{"compound": "CsAlH4", "space_group": "F-43m", "method": "DFT-LDA", "lowest optical phonon at the zone centre (negative if imaginary) [cm⁻¹]": 120.2, "mean electronic relative permittivity": 2.941, "long-wavelength refractive index (mean over directions)": 1.715, "birefringence (extraordinary less ordinary index)": 0.000}
{"compound": "ordered Hg0.25Zn0.75S0.75Se0.25", "space_group": "#160", "method": "SOGGA", "energy of formation [eV/atom]": -0.57}
{"compound": "epsilon-elemental iron", "system": "biaxially strained by +1.5% in the (11-20) plane, cell otherwise fixed", "method": "HSE06 hybrid DFT", "calculated band gap [eV]": 0.00, "expt.": "unstrained Fe (phase not stated): band gap 0 eV (a metal, no gap)"}
{"compound": "strontium pyroantimonate weberite", "system": "ε_biax = -2.4% in the (001) plane", "method": "r2SCAN meta-GGA", "energy relative to the unstrained cell [meV/atom]": 16.62, "mean in-plane stress, positive in tension [GPa]": -8.419}
{"compound": "ScZrRuRh", "space_group": "#216", "method": "DFT-LDA", "lowest optical phonon at the zone centre (negative if imaginary) [cm⁻¹]": 171.8}
{"compound": "Cu2CdSnSeTe3", "space_group": "#8", "method": "r2SCAN meta-GGA", "energy of formation [eV/atom]": -0.31}
{"compound": "La3In2Ga", "space_group": "P-3m1", "system": "-1.5% uniaxial strain along [11-20]", "method": "DFT (PBEsol)", "volume [Å³/atom]": 28.1}
{"compound": "NaCuCdS2", "space_group": "P3m1", "method": "r2SCAN meta-GGA", "lattice constant a [Å]": 3.959, "lattice constant c [Å]": 7.368, "density [g/cm³]": 4.368, "mean distance to the nearest neighbour [Å]": 2.514}
{"compound": "Ru2AlP", "space_group": "#123", "method": "rev-vdW-DF2", "remark": "without LO-TO splitting", "top optical phonon [cm-1]": 438}
{"compound": "SrHfF6", "space_group": "R-3m", "method": "DFT (PBEsol)", "remark": "without LO-TO splitting", "top optical phonon [cm-1]": 610}
{"compound": "Pb2Fe2OS2F2", "space_group": "#139", "method": "HSE06 hybrid DFT", "remark": "doubtful", "calculated band gap [eV]": 1.61}
{"compound": "MgZn4S5", "space_group": "I-4m2", "method": "DFT-LDA", "volume [Å³/atom]": 19.3}
{"compound": "BaPtZnGa2", "space_group": "#119", "method": "r²SCAN+SOC", "energy of formation [eV/atom]": -0.57}
{"compound": "Nb3Zn", "space_group": "Pm-3n", "method": "HSE06 hybrid DFT", "bulk modulus [GPa]": 172}
{"compound": "MgFe2O3", "space_group": "#12", "system": "under an applied pressure of 1.5 GPa", "method": "PET-OMat-S (machine-learned potential)", "remark": "not the ground state; doubtful", "volume [Å³/atom]": 10.2}
{"compound": "LiO8", "space_group": "#8", "system": "under an applied pressure of 3 GPa", "method": "BEEF-vdW", "volume [Å³/atom]": 10.5}